Simulation summary

transition-state theory on r²SCAN+rVV10 predicts that the reaction O-H* + Ru(acac)2(CO)2 → O-Ru(acac)(CO)2* + Hacac (Ru(acac)2(CO)2 = bis(acetylacetonato)dicarbonylruthenium) at a full inhibitor layer of (dimethylamino)trimethylsilane (bound by SiMe3(NMe2) + H* → SiC3H9* + C2H7N; 0.7 per nm²) on methylated amorphous SiO2 as a model for SiOCH, with 2.8 Si–CH3 nm⁻² and 1.4 OH nm⁻² (at a gas pressure of 10 Pa, in a 1.45 nm² simulation cell) (remark: not checked against measurements; from a constrained structure, not a true saddle; one patch of a glass that a learned potential made; the slab may have a lower form; the top may be a constrained point on the way into the layer; with estimated vibrations) has a log10 of the site-normalized net reaction rate in s⁻¹ at 150 °C, with competing channels neglected of -15.6, a log10 of the site-normalized net reaction rate in s⁻¹ at 250 °C, with competing channels neglected of -12.1 and a log10 of the site-normalized net reaction rate in s⁻¹ at 350 °C, with competing channels neglected of -10.1. transition-state theory on optB88-vdW//r²SCAN+rVV10 predicts that the reaction MoOF3* + H2 → MoHF3(OH)* on amorphous HfO2 with an OH density of 6.7 per nm², holding the product of O-H* + MoOF4 → O-MoOF3* + HF (at a gas pressure of 10 Pa, in a 1.19 nm² simulation cell) (remark: not checked against measurements; one patch of a glass that a learned potential made; the precursor's own reaction is doubtful; the product can fall back, so it assumes a further step that takes 1 s; with estimated vibrations) has a log10 of the site-normalized net reaction rate in s⁻¹ at 150 °C, with competing channels neglected of -20.2, a log10 of the site-normalized net reaction rate in s⁻¹ at 250 °C, with competing channels neglected of -18.3, a log10 of the site-normalized net reaction rate in s⁻¹ at 350 °C, with competing channels neglected of -17.0 and a log10 of the site-normalized net reaction rate in s⁻¹ at 450 °C, with competing channels neglected of -16.0.